DFT results

We ran r2SCAN on monoclinic Ca3La2Rh2 (space group C2/m) and found that its ⟨q_Bader⟩(Ca) is 1.06 e, its ⟨q_Bader⟩(La) is 0.70 e and its ⟨q_Bader⟩(Rh) is -2.28 e.
We ran r2SCAN on hexagonal Zr5MnBi3 (space group P-62m) and found that its EFG tensor eigenvalue Vzz for Mn is -3.09 ×10²¹ V/m², its ηQ(Mn) is 0.00, its magnitude of the Mn quadrupole coupling constant is 24.6 MHz and its highest-frequency Mn NQR line is 7.39 MHz.
We ran r2SCAN+rVV10 on monoclinic LaAsSe (space group P21/m) and found that its reflectance (λ = 450 nm) is 40 %, its reflectance (λ = 550 nm) is 35 %, its reflectance (λ = 633 nm) is 36 % and its reflectance (λ = 650 nm) is 36 %.
When Sc2Pd9Te (space group P4/mmm) is calculated with r2SCAN, the intraband plasma frequency is 2.96 eV, the root-mean-square Fermi velocity is 3.19 ×10⁵ m/s, the resistivity–mean free path product (ρλ) is 20.6 ×10⁻¹⁶ Ω m², the ħω_p,min is 1.99 eV, the maximum Drude plasma frequency is 3.35 eV and the ρ × λ (best axis) is 17.0 ×10⁻¹⁶ Ω m².